First-principles data

orthorhombic SnSiO4 (space group Cmmm), (010) surface, 9.6 Å thick layer | DFT-PBE | electron affinity 5.42 eV